Calculated properties

At the r²SCAN level, Zn2InGaO5 (space group Cm) shows a hydrostatic bulk modulus of 158 GPa.
At the r2SCAN+rVV10 level, C2H4N3O4PZn (space group Pca21) shows a hydrostatic bulk modulus of 33.2 GPa.
According to r2SCAN+rVV10, Ag2TeSeS2 (space group Cc) has a hydrostatic bulk modulus of 16.8 GPa.
According to r²SCAN, Y2(CO3)3 (space group I213) has a hydrostatic bulk modulus of 69.3 GPa.
At the r2SCAN+rVV10 level, C3H4AgN3 (space group Pna21) shows a hydrostatic bulk modulus of 24.2 GPa.
According to r²SCAN, LaNiRhSbAs (space group P4/nmm) has a hydrostatic bulk modulus of 118 GPa.
At the r²SCAN level, MgNb4S8 (space group P63/mmc) shows a hydrostatic bulk modulus of 59.3 GPa.
At the r²SCAN level, Nd2Ti2O7 (space group P21) shows a hydrostatic bulk modulus of 154 GPa.
At the r2SCAN+rVV10 level, C12H12AgK5N2O22S4 (space group P-1) shows a hydrostatic bulk modulus of 28.0 GPa.
At the r²SCAN level, NiAu5 (space group Cmmm) shows a hydrostatic bulk modulus of 148 GPa.
According to r²SCAN, Ba6SnNb4O18 (space group R-3m) has a hydrostatic bulk modulus of 126 GPa.
According to r2SCAN+rVV10, In3SbSe6 (space group P21/m) has a hydrostatic bulk modulus of 27.5 GPa.